{"formula": "Cd3Zn5S4Se4", "sg": "No. 156", "case": "at 6 GPa", "xc": "hybrid DFT (HSE06)", "electron band mass [m0]": 0.18}
{"formula": "AlPO2Se2", "sg": "No. 1", "xc": "hybrid DFT (HSE06)", "electron band mass [m0]": 0.80}